Computed values

Task: estimate the optB88-vdW//rev-vdW-DF2 result for RuOF₂(ads) → RuOF(ads) + F(ads) on the Ru(0001) surface (remark: this method puts whole depositions too far uphill).
Answer: reaction energy E_rxn, non-interacting separate adsorbates -0.19 eV

Q: What does optB88-vdW//r²SCAN+rVV10 give for the reaction SiH2I2 → SiH2I* + I* at a full inhibitor layer of aniline (bound by aniline → C6H6N* + ½ H2; 2.0 per nm²) on W (110), bare (1.48 nm² periodic slab model) (remark: not checked against measurements)?
A: The reaction energy from the separated reactants to the adsorbed products is -2.98 eV.